Calculated properties

## H₂* dissociation to 2 H* on Mo(321) pre-covered with 16.2 Si atoms/nm², simulation cell of 1.11 nm² in the surface plane
rev-vdW-DF2 results
hydrogen–hydrogen distance in the transition structure (bond being broken): 0.94 angstrom
abs(ν_imag) at the TS, rigid slab: 746 cm^-1
net adsorbate charge at the transition state from Bader analysis: -0.29 e
zero-point energy correction to the forward activation energy: -0.01 eV